PbS (100) deposited on SnO (001) by r2SCAN+rVV10 => work of separation 0.314 J/m², shortest distance across 3.55 Å, interface dipole 0.103 eV